Simulation summary

PbGe₅C₂ (P3m1)
functional: rev-vdW-DF2
cell parameter a: 3.537 Å
c-axis lattice parameter: 27.92 Å
volumetric mass density: 6.525 g/cm^3
nearest-neighbor distance averaged over all atoms: 2.205 Å
shortest center-to-vertex distance in the C coordination polyhedron: 1.979 Å
largest C–ligand distance in the first coordination shell: 2.230 Å